Computed values

r²SCAN+rVV10 run on Ba5La3Sb6 (P1) (remark: the magnetic order is undecided) finished: largest site-resolved magnetic moment = 0.06 μB, J_s = 0.01 T, absolute spin polarisation at the Fermi level = 2 %
r2SCAN meta-GGA run on NaGdGe38Se8S32 (P-1) (remark: the magnetic order is undecided) finished: largest site-resolved magnetic moment = 6.96 μB, J_s = 0.05 T, energetic preference for ferromagnetism over the lowest-lying alternative ordering = 0.0 meV per magnetic atom
r²SCAN0 run on NaSr4GdYAl(BO3)6 (P1) (remark: the magnetic order is undecided) finished: largest site-resolved magnetic moment = 6.93 μB, J_s = 0.22 T, energetic preference for ferromagnetism over the lowest-lying alternative ordering = 0.0 meV per magnetic atom
r²SCAN+U run on CuMg6Ni11O18 (P1) finished: largest site-resolved magnetic moment = 1.67 μB, J_s = 0.00 T, energetic preference for ferromagnetism over the lowest-lying alternative ordering = -75 meV per magnetic atom
r2SCAN meta-GGA run on Ag2Pd2O7 (Imma) (remark: the magnetic order is undecided) finished: largest site-resolved magnetic moment = 0.25 μB, J_s = 0.12 T, absolute spin polarisation at the Fermi level = 33 %, energetic preference for ferromagnetism over the lowest-lying alternative ordering = 8 meV per magnetic atom
r2SCAN meta-GGA run on MoSn15Ge16Si31As (P1) (remark: the magnetic order is undecided) finished: largest site-resolved magnetic moment = 1.82 μB, J_s = 0.02 T, energetic preference for ferromagnetism over the lowest-lying alternative ordering = 1 meV per magnetic atom
r²SCAN+U run on MgV2Si4O10(OH)F (P1) finished: largest site-resolved magnetic moment = 2.22 μB, J_s = 0.00 T, energetic preference for ferromagnetism over the lowest-lying alternative ordering = -113 meV per magnetic atom
r2SCAN meta-GGA run on ScHfN (R3m) (remark: the magnetic order is undecided) finished: largest site-resolved magnetic moment = 0.12 μB, J_s = 0.03 T, absolute spin polarisation at the Fermi level = 42 %
DFT (PBEsol) run on RhZr24O47 (P1) finished: largest site-resolved magnetic moment = 0.24 μB, J_s = 0.01 T
r2SCAN meta-GGA run on BaPt50 (I4/m) (remark: the magnetic order is undecided) finished: largest site-resolved magnetic moment = 0.29 μB, J_s = 0.18 T, absolute spin polarisation at the Fermi level = 15 %, energetic preference for ferromagnetism over the lowest-lying alternative ordering = 1 meV per magnetic atom
r2SCAN meta-GGA run on Y2Fe3Si6 (P-3m1) finished: largest site-resolved magnetic moment = 1.46 μB, J_s = 0.00 T, absolute spin polarisation at the Fermi level = 0.00 %, energetic preference for ferromagnetism over the lowest-lying alternative ordering = -12 meV per magnetic atom
r2SCAN meta-GGA run on Ni5Pt3 (Cmmm) finished: largest site-resolved magnetic moment = 0.95 μB, J_s = 0.64 T, absolute spin polarisation at the Fermi level = 71 %, energetic preference for ferromagnetism over the lowest-lying alternative ordering = 62 meV per magnetic atom
r²SCAN+U run on VO (Cmcm) finished: largest site-resolved magnetic moment = 2.15 μB, J_s = 0.00 T, energetic preference for ferromagnetism over the lowest-lying alternative ordering = -423 meV per magnetic atom
r2SCAN meta-GGA run on Mn3CoN (Pm-3m) finished: largest site-resolved magnetic moment = 3.11 μB, J_s = 2.38 T, absolute spin polarisation at the Fermi level = 36 %, energetic preference for ferromagnetism over the lowest-lying alternative ordering = 19 meV per magnetic atom
r²SCAN+rVV10 run on Rb4P3 (Cmcm) finished: largest site-resolved magnetic moment = 0.12 μB, J_s = 0.00 T
r²SCAN+U+rVV10 run on Cu13O12(O2) (P-1) finished: largest site-resolved magnetic moment = 0.65 μB, J_s = 0.00 T, energetic preference for ferromagnetism over the lowest-lying alternative ordering = -57 meV per magnetic atom
r2SCAN meta-GGA run on Fe7AlB6 (Amm2) (remark: the magnetic order is undecided) finished: largest site-resolved magnetic moment = 2.85 μB, J_s = 1.01 T, absolute spin polarisation at the Fermi level = 19 %, energetic preference for ferromagnetism over the lowest-lying alternative ordering = -9 meV per magnetic atom
r2SCAN meta-GGA run on Sc17TaMo2TcO36 (P1) (remark: the magnetic order is undecided) finished: largest site-resolved magnetic moment = 1.66 μB, J_s = 0.05 T, energetic preference for ferromagnetism over the lowest-lying alternative ordering = 0.0 meV per magnetic atom
r²SCAN+U+rVV10 run on Cu(NO3)2 (copper(II) nitrate) (P21/c) (remark: the magnetic order is undecided) finished: largest site-resolved magnetic moment = 0.69 μB, J_s = 0.12 T, energetic preference for ferromagnetism over the lowest-lying alternative ordering = 0.0 meV per magnetic atom
HSE06+D3 run on Li9CuIn4F24 (R-3) finished: largest site-resolved magnetic moment = 1.32 μB, J_s = 0.00 T, energetic preference for ferromagnetism over the lowest-lying alternative ordering = -1 meV per magnetic atom
r²SCAN+rVV10 run on MnIrBi4 (P21212) finished: largest site-resolved magnetic moment = 3.77 μB, J_s = 0.25 T, absolute spin polarisation at the Fermi level = 30 %, energetic preference for ferromagnetism over the lowest-lying alternative ordering = 13 meV per magnetic atom
r2SCAN meta-GGA run on Mn7Ni8Al5 (P4/mmm) finished: largest site-resolved magnetic moment = 3.74 μB, J_s = 0.69 T, absolute spin polarisation at the Fermi level = 27 %, energetic preference for ferromagnetism over the lowest-lying alternative ordering = -113 meV per magnetic atom
r²SCAN+rVV10 run on Ba2Mg4Mn2Rh3Pd4 (R-3m) (remark: the magnetic order is undecided) finished: largest site-resolved magnetic moment = 3.94 μB, J_s = 0.36 T, absolute spin polarisation at the Fermi level = 1 %, energetic preference for ferromagnetism over the lowest-lying alternative ordering = 3 meV per magnetic atom
r2SCAN meta-GGA run on MnCo2NiAl4 (R-3m) finished: largest site-resolved magnetic moment = 3.31 μB, J_s = 0.64 T, absolute spin polarisation at the Fermi level = 28 %, energetic preference for ferromagnetism over the lowest-lying alternative ordering = 28 meV per magnetic atom